Calculated properties

DFT (r2SCAN) run on YMgHf2N4 in No. 74 finished: energy width ΔE of the transparent range above the lowest plasmon resonance = 1.14 eV, width of the photon-energy interval showing hyperbolic behaviour = 0.00 eV, CIELAB chroma C*ab = 28, L* colour parameter = 31, a* = 6, CIELAB yellow-blue coordinate b* = -27
DFT (r2SCAN) run on cubic perovskite BaNbO3 in Pm-3m finished: energy width ΔE of the transparent range above the lowest plasmon resonance = 0.57 eV, width of the photon-energy interval showing hyperbolic behaviour = 0.00 eV, CIELAB chroma C*ab = 77, L* colour parameter = 49, a* = 69, CIELAB yellow-blue coordinate b* = 33
DFT (r2SCAN) run on LaMg2N2 in No. 164 finished: energy width ΔE of the transparent range above the lowest plasmon resonance = 0.00 eV, width of the photon-energy interval showing hyperbolic behaviour = 1.43 eV, CIELAB chroma C*ab = 13, L* colour parameter = 48, a* = 8, CIELAB yellow-blue coordinate b* = -11
DFT (r2SCAN) run on MgZr2N3 in No. 65 finished: energy width ΔE of the transparent range above the lowest plasmon resonance = 0.64 eV, width of the photon-energy interval showing hyperbolic behaviour = 0.23 eV, CIELAB chroma C*ab = 27, L* colour parameter = 46, a* = 27, CIELAB yellow-blue coordinate b* = 1
DFT (r2SCAN) run on BaNiH3 in No. 221 finished: energy width ΔE of the transparent range above the lowest plasmon resonance = 0.00 eV, CIELAB chroma C*ab = 6, L* colour parameter = 53, a* = 6, CIELAB yellow-blue coordinate b* = 1, minimum plasma energy over polarizations = 2.80 eV
r2SCAN+rVV10 run on Cu3ZnTe4 in No. 121 finished: energy width ΔE of the transparent range above the lowest plasmon resonance = 0.36 eV, width of the photon-energy interval showing hyperbolic behaviour = 0.00 eV, CIELAB chroma C*ab = 67, L* colour parameter = 63, a* = 42, CIELAB yellow-blue coordinate b* = 52
DFT (r2SCAN) run on Y2BiGaO5 in P-6m2 finished: energy width ΔE of the transparent range above the lowest plasmon resonance = 0.07 eV, width of the photon-energy interval showing hyperbolic behaviour = 1.45 eV, CIELAB chroma C*ab = 24, L* colour parameter = 60, a* = -24, CIELAB yellow-blue coordinate b* = 1
DFT (r2SCAN) run on CuC5O2N2H3Br in No. 26 finished: energy width ΔE of the transparent range above the lowest plasmon resonance = 1.96 eV, width of the photon-energy interval showing hyperbolic behaviour = 0.66 eV, CIELAB chroma C*ab = 3, L* colour parameter = 40, a* = 1, CIELAB yellow-blue coordinate b* = 3
DFT (r2SCAN) run on NaMgPb in No. 129 finished: energy width ΔE of the transparent range above the lowest plasmon resonance = 0.00 eV, width of the photon-energy interval showing hyperbolic behaviour = 0.22 eV, CIELAB chroma C*ab = 14, L* colour parameter = 70, a* = -10, CIELAB yellow-blue coordinate b* = -10
DFT (r2SCAN) run on Mg13GeO12 in No. 129 finished: energy width ΔE of the transparent range above the lowest plasmon resonance = 0.18 eV, width of the photon-energy interval showing hyperbolic behaviour = 1.50 eV, CIELAB chroma C*ab = 22, L* colour parameter = 60, a* = -16, CIELAB yellow-blue coordinate b* = -15
DFT (r2SCAN) run on Li3Ge in No. 193 finished: energy width ΔE of the transparent range above the lowest plasmon resonance = 0.00 eV, width of the photon-energy interval showing hyperbolic behaviour = 0.15 eV, CIELAB chroma C*ab = 8, L* colour parameter = 87, a* = -1, CIELAB yellow-blue coordinate b* = 8
DFT (r2SCAN) run on CaNd3Te4 in No. 166 finished: energy width ΔE of the transparent range above the lowest plasmon resonance = 0.00 eV, width of the photon-energy interval showing hyperbolic behaviour = 0.20 eV, CIELAB chroma C*ab = 27, L* colour parameter = 37, a* = 20, CIELAB yellow-blue coordinate b* = -18